orthorhombic Cd2Cu2KCsS4 [Cmm2] by DFT (LDA) => formation energy -0.80 eV/atom
BaSrPt2As2 [P-3m1] by MACE-MPA-0 (machine-learned potential) => shear modulus (Hill average) 32.01 GPa, Young's modulus (Hill average) 83.33 GPa, elastic constant C11 140.0 GPa, elastic constant C12 79.59 GPa, elastic constant C13 31.14 GPa, elastic constant C33 95.79 GPa